Simulation summary

Sc2AlO4 [Fd-3m]
functional: DFT-r2SCAN
bulk modulus K: 192 GPa

TiGeO4 [P2_1/c]
functional: DFT-r2SCAN
bulk modulus K: 244 GPa

HgNiPtO4 [P4_122]
functional: r²SCAN+U
bulk modulus K: 163 GPa

Cu3ScS4 [I-42m]
functional: DFT-r2SCAN
bulk modulus K: 78 GPa

Ca3NdO4 [R-3m]
functional: DFT-r2SCAN
bulk modulus K: 123 GPa

LiRu7Rh4 [P-6m2]
functional: DFT-r2SCAN
bulk modulus K: 240 GPa

NaCuO2 [Pmmn]
functional: r²SCAN+U
bulk modulus K: 80 GPa

Ag4CuI5 [P-1]
functional: r²SCAN+rVV10
bulk modulus K: 19 GPa

TaIrAl [Cmcm]
functional: DFT-r2SCAN
bulk modulus K: 244 GPa

PbThMo10Re2Se4S12 [P-1]
functional: DFT-r2SCAN
bulk modulus K: 89 GPa

Zn3TeS2 [Cc]
functional: DFT-r2SCAN
bulk modulus K: 66 GPa

PdPb [Pnma]
functional: DFT-r2SCAN
bulk modulus K: 87 GPa

CaNi4Sn2 [I4/mcm]
functional: DFT-r2SCAN
bulk modulus K: 120 GPa

Os4Te3Se5 [Pm]
functional: r²SCAN+rVV10
bulk modulus K: 148 GPa

marcasite-type RuSb2 [Pnnm]
functional: DFT-r2SCAN
bulk modulus K: 126 GPa

Bi2SeS2 [Pnma]
functional: DFT-r2SCAN
bulk modulus K: 22 GPa

FeNi3B2 [Fmm2]
functional: DFT-r2SCAN
bulk modulus K: 257 GPa

GaV2O4F [C2/m]
functional: r²SCAN+U
bulk modulus K: 104 GPa

HfTa4WN6 [P3]
functional: DFT-r2SCAN
bulk modulus K: 319 GPa

Sc6Fe16Ga7Si [Fm-3m]
functional: DFT-r2SCAN
bulk modulus K: 116 GPa

CaBeSiO4 [Cc]
functional: DFT-r2SCAN
bulk modulus K: 105 GPa

Tl2ZnSiTe4 [I-42m]
functional: r²SCAN+rVV10
bulk modulus K: 29 GPa

InSn2SbO8 [C2/m]
functional: DFT-r2SCAN
bulk modulus K: 198 GPa

Fe3Rh2Ir3 [P4/mmm]
functional: DFT-r2SCAN
bulk modulus K: 256 GPa